First-principles data

When Ca replacing Ir (Ca_Ir) in iridium germanide IrGe4 (P3_121) (sublattice concentration 1/6) is calculated with DFT-HSE06, the density of states within about 0.4 eV of the Fermi level is 0.237 states/eV per atom.

We ran r²SCAN+rVV10 on a neutral Zr-on-Pb antisite (Zr_Pb) in zirconium lead oxide Zr2PbO2 (I4/mmm) (25 atoms per supercell) (remark: doubtful: the average over energy may be far from the value at the Fermi level itself, and can even change the other way) and found that its density of states within about 0.4 eV of the Fermi level is 0.449 states/eV per atom.